Calculated properties

SH + H on Ge(100)-(2×1), one each per dimer, SH same-side along the row, recoil ejection of GeH from the surface, kick along the outward normal to the group GeH as a whole, which has 3 Ge-Ge bonds to the surface and whose Ge lies 2.34 Å below the highest atom, 1.28 nm² cell at 0 K, one trajectory after a recoil of 7.901 eV by r2SCAN molecular dynamics → greatest force pulling the GeH back 4.01 eV/Å, rise of the GeH at the greatest force 1.08 Å, angle of its flight from the normal (as the GeH comes clear) 39 degrees, kinetic energy of its lateral motion (as the GeH comes clear) 0.38 eV, kinetic energy of its rotation and vibration (as the GeH comes clear) 0.33 eV, kinetic energy of the slab (as the GeH comes clear) 0.60 eV